{"formula": "Cu3Co3S4Se2", "sg": "P3m1", "case": "Cl_Se (3-fold site), 16.7% Cl", "xc": "rVV10", "DOS within ~0.4 eV of E_F [states/eV per atom]": 0.762, "spin polarization ratio near the Fermi energy [%]": -3.85, "largest atomic spin magnetic moment [μB]": 0.698}
{"formula": "MgEu", "sg": "Pm-3m", "case": "(110) surface, 11.3 Å film", "xc": "DFT (PBE)", "surface energy per unit area [J m-2]": 0.62}
{"formula": "TiSn3S4TeSe3", "sg": "R3m", "xc": "PET-OMat-S (machine-learned potential)", "arithmetic mean of the Voigt and Reuss shear moduli [GPa]": 16.96, "Young's modulus E in the Hill approximation [GPa]": 43.81, "C11 [GPa]": 55.89, "C12 [GPa]": 20.65, "C13 [GPa]": 23.57, "C33 [GPa]": 70.98}
{"formula": "IrCu", "sg": "P-6m2", "xc": "DFT (PBEsol)", "remark": "without LO-TO splitting", "maximum zone-center phonon frequency (no LO-TO splitting) [cm^-1]": 249}
{"formula": "GeBiSbTe4", "case": "Sn_Sb in a sheet, 1 in 4", "xc": "DFT (PBE)", "remark": "doubtful", "workfunction [eV]": 5.01}
{"formula": "YAgMg", "sg": "P31m", "xc": "DFT (PBEsol)", "DOS within ~0.4 eV of E_F [states/eV per atom]": 0.854}
{"formula": "ZrTiN2", "sg": "Pmmn", "xc": "PET-OMAD-S (machine-learned potential)", "mean atomic volume [Å³/atom]": 10.6}
{"formula": "ordered Cs0.5Rb0.5", "case": "(010)-oriented film, about 13 Å thick (on the ordered crystal's own axes), with Ba for the outermost Cs", "xc": "DFT (r2SCAN)", "DOS within ~0.2 eV of E_F [states/eV per atom]": 1.490}
{"formula": "CaCl2", "sg": "Fm-3m", "xc": "HSE06@PBE", "calculated direct band gap [eV]": 6.389, "expt.": "CaCl2 (Pnnm): band gap = 10.5 eV (single crystal, XPS and quantum yield)"}
{"formula": "NiFe", "sg": "R-3m", "xc": "DFT (PBEsol)", "lattice parameter along the a axis [angstrom]": 2.474, "lattice constant c [angstrom]": 12.20, "ρ [g/cm³]": 8.823, "mean nearest-neighbour distance [angstrom]": 2.474, "shortest interatomic contact [angstrom]": 2.474, "expt.": "NiFe (tetrataenite, P4/mmm): density = 8.275 g/cm³ (calculated from cell)"}
{"formula": "Sn2Si3GeN8", "sg": "Pm", "case": "In_Sn (site 1 of 2), 1 in 4", "xc": "PET-OMat-S (machine-learned potential)", "substitution energy E_sub [eV]": 1.09}
{"formula": "NaTaN2", "sg": "R-3m", "case": "V_Na^{0}, 28-atom cell", "xc": "DFT (r2SCAN)", "mean radial shift ⟨Δr⟩ of the defect's first neighbours (negative if inward) [angstrom]": 0.027, "largest displacement of a host atom [angstrom]": 0.067}